DFT results

- NH$_2$NH on Mo(110) with 4.5 preadsorbed N(CH$_3$)$_2$ per nm², 1.12 nm² cell: rev-vdW-DF2 (remark: the layer rearranges into a higher form than its reference, and a lower one may exist) shortest N-Mo distance (adsorbate N, surface Mo) 2.14 Å, N–H bond length in the adsorbate 1.03 Å, intra-adsorbate N–N bond length 1.45 Å